DFT results

| Formula | Space group | System | Method | Remark | Result |
|---|---|---|---|---|---|
| H-decorated Ge_In defect in the near-interface region of a-Al2O3 on bixbyite In2O3(001) | - | 3.7 Å deep in bixbyite-phase In2O3, relative to interface 1 | r2SCAN | one site in one model; not checked against measurements | binding energy (positive if bound) relative to interstitial H 7.3 Å into the bixbyite In2O3 (Fermi level at the VBM of bixbyite In2O3) -0.36 eV; binding energy (positive if bound) relative to interstitial H 7.3 Å into the bixbyite In2O3 (Fermi level at mid-gap of bixbyite In2O3) -0.36 eV; binding energy (positive if bound) relative to interstitial H 7.3 Å into the bixbyite In2O3 (Fermi level at the CBM of bixbyite In2O3) -0.36 eV |
| amorphous Si3N4 with 4.3 NH2 and 4.3 NH per nm² | - | reaction [C11H19O2]* + MoCl5 → Cl* + [C11H19O2]MoCl4 at a full inhibitor layer of 2,2,6,6-tetramethyl-3,5-heptanedione (enol) (bound by Hthd + NH2* → C11H19O2* + NH3; 1.7 per nm²), less one molecule per cell,, 1.16 nm² cell | r²SCAN+rVV10 | not checked against measurements; a higher saddle may lie on the way; from a constrained structure, not a true saddle; its edge-sharing tetrahedra may be unusually reactive; one patch of a glass that a learned potential made; the reference layer relaxed to a lower form; the slab has a lower form | ΔE‡ relative to the separated reactants 2.50 eV |
| diamond cubic silicon | No. 227 | B(i) defect, overall spin moment 0 μB when the defect charge is +1, 1 μB when it is 0 | HISS | one charge is never the lowest (negative U); the carrier changes its orbital on the way; from an extrapolated curve; such barriers missed their lab check, and real ones can be far lower | classical electron-capture energy barrier from the crossing of the configuration-coordinate curves, initial charge +1 0.13 eV; Eb (Marcus), electron capture, q = +1 0.07 eV; Marcus barrier for hole capture in charge state 0 0.03 eV |
| O at the Σ5 CSL twist boundary on the (001) plane of fcc Rh | - | dopant on Rh site, 2.77 dopant atoms/nm² | PBEsol + Landauer transport | the same calculation in r2SCAN missed its lab check on pure metals' clean boundaries; the solute changed the boundary's structure; may not be converged | ΔRA relative to the clean boundary 0.093 fΩ m²; area-specific resistance 0.514 fΩ m²; mean electron reflection probability 54.8 %; Landauer conductance per unit cross-sectional area 1.067 ×10¹⁵ S/m² |
| wurtzite beryllium oxide | - | N(O) defect, Δμi = 0 for all elements, relative to the elemental phases | HSE06 | not checked against measurements | formation energy ΔEf with the Fermi level at the center of the bandgap 4.27 eV; q minimizing the formation energy E_f(q) at EF = Eg/2 above the VBM -1 e; defect formation energy of the +4 charge state for EF at the valence band edge 3.38 eV; defect formation energy of the +3 charge state for EF at the valence band edge 3.59 eV; defect formation energy of the +2 charge state for EF at the valence band edge 4.05 eV; defect formation energy of the +1 charge state for EF at the valence band edge 5.10 eV |
| water-induced Al–N bond scission in aqueous Al(OH)2(H2O)-NHAl(OH)2(H2O) (a molecular model of AlN) | - | hydrolysis in pure water, 3 additional explicit water molecules | ωB97M-V/C-PCM//B3LYP-D4 | this method missed its lab check; the change with temperature is unreliable; the metal has fewer neighbors than in many solids, so may react far more easily than its film; the metal may hold too few waters; ωB97M-V's barriers on metals are below measured ones; forms with a further bridge, which can be much lower, were left out | log10(k_Eyring/s⁻¹) per bond at 80 °C in pure water 4.1; log10(k_Eyring/s⁻¹) per bond at 160 °C in pure water 5.2 |
| amorphous InGaZnO4 of low density (5.53 g/cm³) | - | In atom (bonded to 5 O at 2.06 to 2.40 Å), defect-free, quenched sample 6 | r2SCAN | such values missed their lab check, which had only other elements; a learned potential made the glass | ¹¹⁵In NMR quadrupolar coupling parameter C_Q -310 MHz; quadrupolar asymmetry parameter ηQ 0.80 |
| a-HfO2 surface, F surface density 6.7 nm⁻² | - | reaction Hf(NMe2)2* + F* + Ga(NMe2)3(g) → Hf(NMe2)3* + GaF(NMe2)2(g) at a top Hf atom (originally bonded to 5 F and 1 O), A = 1.19 nm² per surface cell | ωB97M-V//r²SCAN+rVV10 | not checked against measurements; one patch of a glass that a learned potential made; the surface is metastable, as it has a lower form | ΔE of ligand uptake 0.60 eV |
| O vacancy next to 2 N incorporated in place of 2 O near the interface of an amorphous SiO2 film on amorphous InGaZnO4 in model 2 | - | 6.6 Å from interface 1 on the amorphous InGaZnO4 side | HISS | one site in one model; shallow levels aren't counted; the defect moves or rebonds away from this site; includes a wider rearrangement of the stack | most stable defect charge state with the Fermi energy at the amorphous InGaZnO4 valence-band edge 4 e; most stable charge state when EF lies at the CBM of a-InGaZnO4 0.00 e |
| AlN(0001), with NH2 on three in four of the top Al atoms and NH3 on the rest | - | reaction N-H* + Mo(C6H6)2 → N-Mo(C6H6)(C6H6·H)*, 1.00 nm² cell | HSE06-D3(BJ)//r²SCAN+rVV10 | r2SCAN+rVV10 missed its lab check on barriers; a lower path may exist; a structure isn't fully relaxed; the polar slab has an unscreened field | ΔE‡ relative to the separated reactants 3.08 eV |
| bare (111)-oriented copper surface | - | S atom (bonded to 3 Cu of the surface) of reacted COS (split into CO (on Cu) and S (on Cu)), at a coverage of 1.14/nm² | r²SCAN ΔSCF on r²SCAN+rVV10 geometries | not checked against measurements; other products may be lower | S 2p3/2 binding energy shift relative to S bonded to C in gas-phase COS (work function of the adsorbate-free surface added) -5.25 eV; ΔBE_initial(S 2p3/2) vs. S bonded to C in COS(g), with Φ of the adsorbate-free surface added -0.80 eV; core-hole screening part of the S 2p3/2 CLS relative to S bonded to C in an isolated COS molecule, with the pre-adsorption surface work function added to the binding energy -4.45 eV |
| Al | Fm-3m | open step along [11-2] on the (111) surface, unreconstructed, one layer high | RPBE on rescaled PBEsol geometries | not checked against measurements; not resolved from the numerical error | step-step repulsion strength A (energy per length A/w² at step spacing w) 21 meV Å |
| interstitial H in amorphous Ga-Zn oxide (Ga:Zn = 5:1) | - | 174-atom sample no. 3, Fermi level at the conduction band minimum, against ½H2 | r2SCAN | a learned potential made the glass; not checked against measurements; includes a lasting rearrangement of the glass | energy of formation at the most favourable site as a hydroxyl group with two neighbouring trapped electrons (charge -1) 0.43 eV |
| the first transition state in the aqueous cleavage of the Si-O bond of SiF2-O in the ring SiF2O(SiH2O)3 (a cluster model of SiO2) by OH⁻ | - | 3 further explicit waters, etchant at 1 mol/L, associative path; at this point: Si-O forms and H transfer | B3LYP-D4/C-PCM | - | Si–O distance to the leaving group 1.612 Å; abs(ν_imag) 146 cm^-1; d(Si–O) of the forming bond 2.396 Å; bond angle between the attacking and departing groups 81 deg |
| cleavage of the In–As bond by HBr in water for the InCl2(H2O)-AsH2 cluster model of InAs | - | pathway with the new ligand coordinating to the metal first, 3 additional explicit waters, preformed etchant complex at 1 mol/L | r²SCAN-D4/SMD//B3LYP-D4 | this method missed its lab check; the metal has fewer neighbors than in many solids, so may react far more easily than its film; the metal may hold too few waters; ωB97M-V's barriers on metals are below measured ones | activation free energy at 25 °C (largest rise from the reactants or any earlier minimum) 45.7 kJ mol⁻¹; log10 k (Eyring, per bond, k in s⁻¹, 25 °C, 1 M preassociated etchant) 4.8 |
| bare TiN(100) | - | reaction [C4H7O]* + Mo(cht)(CO)3 → [C4H7O]Mo(cht)(CO)2* + CO (Mo(cht)(CO)3 = tricarbonyl(cycloheptatriene)molybdenum) at a full inhibitor layer of butanal (bound by butanal → C4H7O* + ½ H2; 5.6 per nm²), less one molecule per cell,, 1.78 nm² cell, gas at 10 Pa | transition-state theory on rev-vdW-DF2//r²SCAN+rVV10 | not checked against measurements; a spectator ligand has slipped on or left its metal; from a constrained structure, not a true saddle; its electronic state is in doubt; with estimated vibrations | Arrhenius Ea of the reaction from the adsorbed state at 250 °C 2.05 eV; log10 of the first-order rate constant for reaction of the adsorbed species, in s⁻¹, at 250 °C -8.9 |
| the gas-phase reaction Zr(NHtBu)4 → Zr(NH2)(NHtBu)3 + Me2C=CH2 | - | - | PBE0-D3(BJ) | not checked against measurements | ΔH‡ (298 K), one step 267.1 kJ mol⁻¹; entropy of activation at 298 K and 1 bar (one step) 1 J/(mol K) |
| cobalt aluminide (CoAl) | No. 221 | B bound to the Co vacancy, B coordinated by 8 Al and 6 Co, vacancy formation energy included, B referenced to α-rhombohedral boron and removed Co to elemental Co | r2SCAN | not checked against measurements; run without spin, though r2SCAN would give the crystal moments | dissolution energy neglecting zero-point vibrations 3.02 eV |
| gas-phase reaction Ge(NEtMe)4 → Ge(NEtMe)3 + NEtMe | - | - | a collision-limit estimate on r²SCAN-D4//PBE0-D3(BJ) | not checked against measurements | upper-bound log10 k(p→∞) at 200 °C, with k in s⁻¹ -7.3; upper-bound log10 k(p→∞) at 300 °C, with k in s⁻¹ -2.3; upper-bound log10 k(p→∞) at 400 °C, with k in s⁻¹ 1.2 |
| N at the Rh/TiN coincidence phase boundary with (111) planes facing each other and Ti-terminated TiN | - | area per solute 1.00 nm², supercell with 16:13 surface cells, rotation angle 13.9°, in-plane strains in TiN of -0.4% and -0.4% | r2SCAN | this method missed its lab check; an idealized interface, with no sites tried inside the TiN; the conductor would break within itself first | free-surface minus interface segregation energy per solute atom (Rice-Wang, negative = embrittling), with the solute on the Rh fracture surface -0.20 eV; change in work of separation per unit area (solute on the Rh fracture surface) -0.03 J m-2 |
| interstitial O solute at the Σ33 (-2 -13 5)/(-3 -3 2) asymmetric grain boundary of bcc Mo, θ = 33.6° | - | ML-potential energy ranking 1 of 90 (1 = lowest energy), solute loading 0.72 atoms per nm² | r²SCAN + Landauer transport | this method missed its lab check on pure metals' clean boundaries | ΔRA relative to the clean boundary 0.037 fΩ m²; area-specific resistance 0.876 fΩ m²; mean electron reflection probability for incidence from the (-2 -13 5) grain 51.9 %; mean electron reflection probability for incidence from the (-3 -3 2) grain 51.2 %; Landauer conductance per unit cross-sectional area 0.5885 ×10¹⁵ S/m² |
| reaction Ru(C2H5)Cp(CO)* → RuCp(CO)* + C2H5* on Ru(10-15) | - | - | harmonic transition-state theory on optB88-vdW//rev-vdW-DF2 | the same calculation in rev-vdW-DF2 missed its lab check on barriers; the barrier may be far too high, as the path may not begin at the reactant's lowest pose | log10(kf/s⁻¹) at 200 °C 6.9; log10(kf/s⁻¹) at 300 °C 8.1; log10(kf/s⁻¹) at 400 °C 9.0; base-10 logarithm of the per-site reverse rate constant in s⁻¹ at 300 °C and unit coverages 2.6 |
| monoclinic arsenic telluride | - | P(As) defect, at the 4i position with 3 Te nearest neighbours, average bond length 2.67 Å, under the growth conditions giving the lowest formation energy, Δμ(P) = 0 eV, Δμ(As) = -0.02 eV vs. the elemental references | r²SCAN+rVV10 with HSE06 band edges | the defect may not keep this charge in a larger cell; not checked against measurements | defect formation energy of the -4 charge state for EF at the valence band edge 4.17 eV |
| CaPdPb | No. 189 | crystal structure from r2SCAN | HSE06 | - | Sharvin conductance per unit area through the (0001) plane 0.379 ×10¹⁵ S/m²; Sharvin conductance per unit area through the (10-10) plane 0.314 ×10¹⁵ S/m²; Sharvin conductance per unit area through the (11-20) plane 0.318 ×10¹⁵ S/m²; Sharvin conductance per unit area through the (10-11) plane 0.393 ×10¹⁵ S/m² |